Calculated properties

r2SCAN meta-GGA run on IrOs2Nb (P4/mmm, #123) finished: V/N = 14.8 Å^3/atom
r2SCAN meta-GGA run on Ca2ScO3 (Immm) finished: CIE L* = 65, a* coordinate in CIELAB color space = 20, b* coordinate in CIELAB colour space = 71, colour coordinate C* (CIELAB) = 74
r2SCAN meta-GGA run on In4GaSn (C2/m) finished: Ga–Ga nearest-neighbor distance = 2.53 Å, minimum In–Ga interatomic distance = 2.80 Å, minimum In–Sn interatomic distance = 2.97 Å
HSE06 hybrid DFT run on NiFe3V2P6O24 (P1, #1) finished: maximum absolute site-projected moment within Fe spheres = 4.00 Bohr magnetons, maximum absolute site-projected moment within Ni spheres = 1.72 Bohr magnetons, maximum absolute site-projected moment within V spheres = 1.59 Bohr magnetons
r²SCAN+rVV10 run on SrRa2Se3 (P-3m1, #164) finished: computed smallest direct band-gap energy E_g,dir = 2.70 eV, computed E_g^SOC = 2.33 eV
r2SCAN meta-GGA run on beta-lithium aluminide finished: V/N = 15.9 Å^3/atom
r²SCAN+U run on Co4Sr6O13 (C2/m, #12) finished: m_e* = 4.90 m_0
r²SCAN+rVV10 shifted to the HSE06 gap run on C8H12N2NiO4S (Pmc21) finished: refractive index n (λ → ∞) = 1.70, electronic dielectric constant = 2.89, index of refraction n for 589 nm light = 1.73, double refraction at long wavelengths = 0.084, optical birefringence at 589 nm = 0.092, V-number = 42
r²SCAN+rVV10 run on MgSrCs2Sb2 (Ibam, #72) finished: absolute value of the nuclear quadrupole coupling constant of strontium = 41.6 MHz, highest Sr NQR frequency = 6.80 MHz, Mg-site V_zz = 0.39 ×10²¹ V/m², η_Q(Mg) = 0.64, absolute value of the nuclear quadrupole coupling constant of magnesium = 1.87 MHz, highest Mg NQR frequency = 0.524 MHz
r2SCAN meta-GGA run on PtRhV (Cmcm, #63) finished: average interband contribution to Im(ε) in the 800–2500 nm range = 51
r2SCAN meta-GGA run on Au3Pd6Mn (Pbam, #55) finished: net spin moment = 0.00 μB/atom
r2SCAN meta-GGA run on Al2Pt9Nb (P4/mmm, #123) finished: intraband plasma frequency = 2.73 eV, root mean square (RMS) electron velocity on the Fermi surface = 3.26 ×10⁵ m/s, figure of merit ρ_0λ = 23.6 ×10⁻¹⁶ Ω m², minimum plasma frequency = 2.71 eV, maximum plasma frequency = 2.76 eV, electrical resistivity times electron mean free path (ρ·λ) for transport along the best axis = 23.3 ×10⁻¹⁶ Ω m²
r2SCAN meta-GGA run on AuRh4La2Ge3 (P-4m2, #115) finished: La-site V_zz = 4.44 ×10²¹ V/m², η_Q(La) = 0.40, absolute value of the nuclear quadrupole coupling constant of lanthanum = 22.1 MHz, highest La NQR frequency = 4.66 MHz
r²SCAN+rVV10 run on Ti8MgS16 (P-3m1, #164) finished: ΔE_f = -1.56 eV per atom
r²SCAN+rVV10 run on C8H9CuF8N4Sb (P4/nmm) finished: K/G = 3.90, longitudinal acoustic velocity = 4.39 km s⁻¹, sound velocity v_T (shear mode) = 1.92 km s⁻¹, average speed of sound = 2.17 km s⁻¹, Debye temperature θ_D = 299 K, κ_ph,min = 0.98 W/m-K
r2SCAN meta-GGA run on ZnTiHf2 (P4/mmm, #123) finished: mean Hf Bader volume = 20.6 Å3, mean Ti Bader volume = 15.0 Å3, mean Zn Bader volume = 20.0 Å3
r2SCAN meta-GGA run on MnTaB3 (Cmcm, #63) finished: largest sphere-integrated spin magnetisation = 2.25 Bohr magnetons
r2SCAN meta-GGA run on Y3NaSiS7 (P6_3, #173) finished: slope of E_g versus pressure = -49.9 meV/GPa, computed volume deformation potential of the band gap a_V = 3.36 eV, computed change in the smallest direct energy gap per unit volumetric strain = 2.87 eV, bulk modulus B = 67.2 GPa
HSE06 hybrid DFT run on Sn2MgY6S14 (P3, #143) finished: computed band gap E_g = 2.85 eV
r²SCAN+U shifted to the HSE06 gap run on FeTiF6 (Immm) finished: computed absorption threshold measured from the band-gap energy = 0.10 eV, threshold energy for direct absorption of 10 per micrometer = 2.31 eV, direct absorption coefficient at 589 nm = 0.00 per μm, ideal solar cell efficiency for a 0.5 μm thick absorber with direct absorption only = 7.5 %
r2SCAN meta-GGA run on CsEuO2 (P63/mmc) finished: mean net atomic charge of Cs from Bader analysis = 0.78 e, mean net atomic charge of Eu from Bader analysis = 1.99 e, mean net atomic charge of O from Bader analysis = -1.39 e
r2SCAN meta-GGA run on Co2FeCr (P4/mmm, #123) finished: volume-normalized absorption cross section of a small nanosphere in water (400–700 nm) = 8.3 μm²/μm³, volume-normalized absorption cross section of a small nanosphere in water (700–1350 nm) = 2.4 μm²/μm³
r²SCAN+U run on CoTlLi2O4 (I-42m, #121) finished: mean net atomic charge of Li from Bader analysis = 0.89 e, mean net atomic charge of Tl from Bader analysis = 1.46 e, mean net atomic charge of Co from Bader analysis = 1.63 e, mean net atomic charge of O from Bader analysis = -1.22 e
r2SCAN meta-GGA run on Pd9PtZn2 (P4/mmm) finished: average interband contribution to Im(ε) in the 800–2500 nm range = 62